DFT results

r2SCAN with the gap of HSE06, with independent particles gives BaLaNb2O3N3 (P1) (gap: HSE06, wavelength: 2000, height: 400) a n_max at 2000 nm of 2.75.